Computed values

| formula | symmetry | theory | result |
|---|---|---|---|
| tetragonal MgAgAu2 | #119 | DFT (r2SCAN) | Fermi-level DOS including spin-orbit effects 0.28 per eV per atom |
| Sc2Te | I4/mmm | DFT (r2SCAN) | Fermi-level DOS including spin-orbit effects 0.54 per eV per atom |
| orthorhombic Hf2TiRh3 | #71 | DFT (r2SCAN) | Fermi-level DOS including spin-orbit effects 0.45 per eV per atom; E_coh with spin-orbit coupling 6.33 eV per atom |
| Co2RuIr2 | C2/m | DFT (r2SCAN) | Fermi-level DOS including spin-orbit effects 0.97 per eV per atom; E_coh with spin-orbit coupling 5.55 eV per atom |
| hexagonal MgAuZn | #194 | DFT (r2SCAN) | Fermi-level DOS including spin-orbit effects 0.27 per eV per atom |
| HfPtCuZn | F-43m | DFT (r2SCAN) | Fermi-level DOS including spin-orbit effects 0.50 per eV per atom; E_coh with spin-orbit coupling 4.73 eV per atom |
| monoclinic SrNiSn | #12 | DFT (r2SCAN) | Fermi-level DOS including spin-orbit effects 0.61 per eV per atom |
| Y5HfP6 | C2/m | DFT (r2SCAN) | Fermi-level DOS including spin-orbit effects 0.16 per eV per atom; E_coh with spin-orbit coupling 5.69 eV per atom |
| trigonal Ni2InTe3 | #164 | r²SCAN+rVV10 | Fermi-level DOS including spin-orbit effects 0.42 per eV per atom |
| monoclinic CrAu5 | #8 | DFT (r2SCAN) | Fermi-level DOS including spin-orbit effects 0.34 per eV per atom |
| Cu3AuZn6 | P21/m | DFT (r2SCAN) | Fermi-level DOS including spin-orbit effects 0.24 per eV per atom |
| tetragonal ScNi2IrB | #123 | DFT (r2SCAN) | Fermi-level DOS including spin-orbit effects 0.35 per eV per atom; E_coh with spin-orbit coupling 5.70 eV per atom |
| tetragonal Co4PdPt5 | #123 | DFT (r2SCAN) | Fermi-level DOS including spin-orbit effects 0.75 per eV per atom |
| tetragonal NbNi15Sn4 | #123 | DFT (r2SCAN) | Fermi-level DOS including spin-orbit effects 0.20 per eV per atom |
| monoclinic Tl4SeS | #12 | r²SCAN+rVV10 | Fermi-level DOS including spin-orbit effects 0.07 per eV per atom |
| hexagonal Cu2SbTe2 | #194 | r²SCAN+rVV10 | Fermi-level DOS including spin-orbit effects 0.44 per eV per atom |
| Y2Zr3Sn4 | P21/c | DFT (r2SCAN) | Fermi-level DOS including spin-orbit effects 0.65 per eV per atom |
| orthorhombic Y6Fe2Sb | #71 | DFT (r2SCAN) | Fermi-level DOS including spin-orbit effects 0.61 per eV per atom |
| monoclinic VRuPt3 | #12 | DFT (r2SCAN) | Fermi-level DOS including spin-orbit effects 0.82 per eV per atom; E_coh with spin-orbit coupling 5.55 eV per atom |
| tetragonal Zr5AlSb2 | #140 | DFT (r2SCAN) | Fermi-level DOS including spin-orbit effects 0.53 per eV per atom |
| tetragonal Ti8Bi9 | #129 | DFT (r2SCAN) | Fermi-level DOS including spin-orbit effects 0.55 per eV per atom |
| monoclinic Pd8Ge2Te | #12 | DFT (r2SCAN) | Fermi-level DOS including spin-orbit effects 0.33 per eV per atom |
| rhombohedral Sc4NiRu2Sn | #166 | DFT (r2SCAN) | Fermi-level DOS including spin-orbit effects 0.40 per eV per atom |
| tetragonal Ba2MgPt3Ga4 | #115 | DFT (r2SCAN) | Fermi-level DOS including spin-orbit effects 0.62 per eV per atom |
| CaBi | C2/m | r²SCAN+rVV10 | Fermi-level DOS including spin-orbit effects 0.21 per eV per atom |
| CuNiSnS4 | Imma | DFT (r2SCAN) | Fermi-level DOS including spin-orbit effects 0.28 per eV per atom |
| Mn8Sn2B3 | Pmmn | DFT (r2SCAN) | Fermi-level DOS including spin-orbit effects 0.41 per eV per atom |
| CrCoIrAl | F-43m | DFT (r2SCAN) | Fermi-level DOS including spin-orbit effects 0.35 per eV per atom; E_coh with spin-orbit coupling 4.97 eV per atom |
| monoclinic Ni2AuZn8 | #12 | DFT (r2SCAN) | Fermi-level DOS including spin-orbit effects 0.29 per eV per atom |
| monoclinic Sc8NiSn2 | #12 | DFT (r2SCAN) | Fermi-level DOS including spin-orbit effects 0.86 per eV per atom |
| Yb2TcH6 | Fm-3m | DFT (r2SCAN) | Fermi-level DOS including spin-orbit effects 1.21 per eV per atom |
| monoclinic Ba2NpNbO6 | #12 | DFT (r2SCAN) | Fermi-level DOS including spin-orbit effects 0.17 per eV per atom |